r2SCAN meta-GGA predicts that PtCo3Si2 (Pmc21) (remark: doubtful: it includes the strain energy of another functional's geometry) has a formation energy of -0.38 eV per atom. MACE-MPA-0 (machine-learned potential) gives HfAuAl (P-62m) a formation energy of -0.56 eV per atom. GGA-PBEsol gives MgIr2Zn6 (R-3m) a formation energy of -0.18 eV per atom. r2SCAN+SOC gives La2YSc (R3m) (remark: doubtful: it includes the strain energy of another functional's geometry) a formation energy of 0.07 eV per atom. HSE06+D3(BJ) gives Nb2WS5Se (Cm) (remark: doubtful: it includes the strain energy of another functional's geometry) a formation energy of -1.10 eV per atom. rev-vdW-DF2 gives a sheet of Pd2Te2SeS (P3m1) (1 layer) (remark: doubtful: it includes the strain energy of another functional's geometry) a formation energy of -0.20 eV per atom. r2SCAN+SOC gives WRh3 (I4/mmm) (remark: doubtful: it includes the strain energy of another functional's geometry) a formation energy of -0.23 eV per atom. GGA-PBEsol predicts that YNbN2 (Pnma) has a formation energy of -1.59 eV per atom.